First-principles data

| Crystal | Space group | Case | Theory | Remark | Result |
|---|---|---|---|---|---|
| Y$_{4}$Zn$_{3}$Al | Pmmm, no. 47 | hafnium replacing yttrium (HfY) (next to 2 Al and 6 Zn), sublattice concentration 1/16 | hybrid DFT (HSE06) | - | density of electronic states g(E) within roughly 0.4 eV on either side of the Fermi level 0.557 states/eV per atom |
| (001) WCr surface | P4/nmm, no. 129 | 18.0-Å-thick slab | r2SCAN+rVV10 | - | vacuum work function 4.42 eV |
| RbLiPdF$_{6}$ | P312, no. 149 | - | hybrid DFT (HSE06) | - | formation energy per atom -2.19 eV/atom |
| (010) V$_{3}$Al surface | Cmmm, no. 65 | 6.4-Å-thick slab | DFT (r2SCAN) | - | surface energy γ 2.15 J m-2 |
| YTi2Rh2 | I4/mmm | - | DFT (PBEsol) | - | density of electronic states g(E) within roughly 0.4 eV on either side of the Fermi level 0.898 states/eV per atom |
| Li$_{2}$PbF$_{6}$ (lithium hexafluoroplumbate) | R3, no. 146 | neutral lithium interstitial (Li$_{\mathrm{i}}$), calculated in a cell of 36 atoms | r2SCAN+rVV10 | - | total spin magnetic moment of the cell 1 μB; maximum spin magnetic moment on a single atom 0.216 μB |
| ScTe$_{3}$ | - | neutral tellurium monovacancy (VTe) (6-fold site) in a sheet, calculated in a cell of 32 atoms | hybrid DFT (HSE06) | doubtful | vacuum work function 4.92 eV |
| Hf$_{10}$NiPd | C2/m, no. 12 | - | SevenNet-0 (machine-learned potential) | doubtful: it relaxed to a cell whose proportions differ from the given one's by over 8% | V/N 20.7 Å³ per atom |
| (100) SrCrMn2F8 surface | Cmmm | film 10.5 angstroms in thickness | DFT (r2SCAN) | not the ground state | ionization potential (IP) 3.80 eV |
| Ir$_{2}$Co$_{5}$ | R$\bar{3}$m, no. 166 | - | DFT (PBEsol) | - | V/N 11.8 Å³ per atom |
| (110) Co$_{2}$PtNi$_{2}$ surface | I4/mmm, no. 139 | 5.5-Å-thick slab | PBEsol+DMFT | - | highest long-lived on-site d-electron moment in the paramagnetic (PM) phase 1.634 μB; maximum equal-time d-shell moment 1.889 μB; quasiparticle mass renormalization 4.220 |
| GeSeTe | P3m1 | sheet, 3 layers | rMS-RPBEl | - | density of electronic states g(E) within roughly 0.2 eV on either side of the Fermi level 0.564 states/eV per atom |
| SrWO$_{4}$ (strontium tungstate) | Cmc2$_{1}$, no. 36 | (110)-oriented surface, 3.7-Å-thick slab | DFT (PBEsol) | - | surface energy γ 0.43 J m-2 |
| (10$\bar{1}$0) LiYbCu$_{2}$P$_{2}$ surface | P$\bar{3}$m1, no. 164 | 3.4-Å-thick slab | hybrid DFT (HSE06) | doubtful: it includes the strain energy of another functional's geometry | surface energy γ 1.41 J m-2 |
| La$_{2}$Mn$_{3}$RhP$_{4}$ | P$\bar{4}$m2, no. 115 | vanadium replacing manganese (site 3 of 3), sublattice concentration 1/9 | DFT (PBEsol) | - | density of electronic states g(E) within roughly 0.4 eV on either side of the Fermi level 0.783 states/eV per atom |
| (100) baddeleyite-type TaNO surface | - | 14.7-Å-thick slab | TASK | - | CBM depth below vacuum 4.41 eV |
| CsYMnBr$_{6}$ | P312, no. 149 | barium replacing cesium (BaCs), sublattice concentration 1/6 | DFT (r2SCAN) | - | total spin magnetic moment of the cell 29 μB; maximum spin magnetic moment on a single atom 4.523 μB |
| Ag6Cu5Al | Amm2 | - | OFR2 | - | density of electronic states g(E) within roughly 0.4 eV on either side of the Fermi level 0.318 states/eV per atom |
| Mg$_{3}$HgS$_{4}$ | Pmn2$_{1}$, no. 31 | bismuth replacing magnesium (BiMg) (site 2 of 2), sublattice concentration 1/12 | hybrid DFT (HSE06) | doubtful: it includes the strain energy of another functional's geometry | substitution energy 4.19 eV |
| (11$\bar{2}$0) VWTaC$_{3}$ surface | P3m1, no. 156 | 6.1-Å-thick slab | DFT (r2SCAN) | - | mean distance to the closest neighbouring atom 2.017 Å; distance between the top and bottom atomic planes of the slab 4.749 Å; min. internuclear distance 1.945 Å |
| GaAl$_{4}$P$_{4}$As | Cm, no. 8 | neutral aluminum-on-phosphorus antisite defect (AlP) (site 2 of 4), calculated in a cell of 30 atoms | DFT (r2SCAN) | - | total spin magnetic moment of the cell 1.997 μB; maximum spin magnetic moment on a single atom 0.179 μB |
| MgZr2Pt | - | (110) film, about 12 Å thick, with In for the outermost Mg | hybrid DFT (HSE06) | - | vacuum work function 4.04 eV |
| (100) Zr$_{2}$FeSi$_{2}$ surface | P4/mbm, no. 127 | 12.3-Å-thick slab | DFT (PBEsol) | - | surface energy γ 2.34 J m-2 |
| Al$_{2}$GaP$_{3}$ | C2/m, no. 12 | - | DFT (r2SCAN) | - | calculated energy band gap 0.00 eV |